Simulation summary

Crystal & System & Method & Remark & Stable charge state across the Al$_{0.25}$Ga$_{0.75}$N band gap [e] \\
\hline
O vacancy with added 2 F near the interface of Al2O3 on Al0.25Ga0.75N(0001) & 1.1 Å deep in a-Al$_2$O$_3$ on N-face Al$_{0.25}$Ga$_{0.75}$N (000$\bar{1}$), interface 2 & HSE06 & one site in one model; shallow levels aren't counted & 0.00 \\
N dangling bond (backed by three Ga) with O in place of the N near the interface of SiO2 on the polar faces of Al0.25Ga0.75N & 1.1 Å into the Al$_{0.25}$Ga$_{0.75}$N from its (000$\bar{1}$) nitrogen-face interface with SiO$_2$ (interface 2) & HISS & one site in one model; shallow levels aren't counted & 0.00 \\